Computed values

HSE06 predicts that AgAlSe2 in R-3m has a lowest optical-branch frequency at the BZ center (negative for an imaginary mode) of 35.29 cm⁻¹.

HSEsol gives Ti3Fe2Zn intermetallic in P4/mmm a lowest optical-branch frequency at the BZ center (negative for an imaginary mode) of 119.2 cm⁻¹.

PET-OMat-S (machine-learned potential) predicts that AlSc2In in P4/mmm has a lowest optical-branch frequency at the BZ center (negative for an imaginary mode) of 118.1 cm⁻¹.

HSE12s predicts that L12 MnPt3 in Pm-3m has a lowest optical-branch frequency at the BZ center (negative for an imaginary mode) of 120.4 cm⁻¹.